First-principles data

| compound | space group | method | remark | ΔE_mix vs. F-43m GaAs and F-43m GaSb [meV per atom] |
|---|---|---|---|---|
| CuAu-ordered Ga2SbAs | P-4m2 | LAK | doubtful: it includes the strain energy of another functional's geometry | 37.90 |